Zr2NbBi (space group P4/mmm)
functional: hybrid DFT (HSE06)
remark: doubtful: it includes the strain energy of another functional's geometry
formation energy: -0.28 eV/atom

Rb2AgPS4 (space group P-1, #2)
functional: r2SCAN+D4+SOC
remark: doubtful: it includes the strain energy of another functional's geometry
formation energy: -0.93 eV/atom

PdGe3P2 (space group P1, #1)
functional: DFT (r2SCAN)
formation energy: -0.19 eV/atom

Au5Ga2Sn2 (space group P-1, #2)
functional: hybrid DFT (HSE06)
formation energy: -0.14 eV/atom